crystal	method	remark	double refraction
chalcopyrite cadmium silicon diarsenide	r2SCAN meta-GGA	on the structure from r²SCAN, of the electrons alone, at long wavelengths	0.0108